Hf3C2N (Immm) by r²SCAN → V_zz at the C nucleus 0.19 ×10²¹ V/m², asymmetry parameter of the electric field gradient at C 0.66, V_zz at the N nucleus 0.48 ×10²¹ V/m², asymmetry parameter of the electric field gradient at N 0.75, magnitude of C_Q(N) 0.238 MHz, highest N NQR frequency 0.223 MHz